Simulation summary

NbAsO5 [P-1], compare: structure | LDA against the same structure relaxed again | relative energy ΔE_LDA with respect to the trial's reported lower-energy structure 13 meV per atom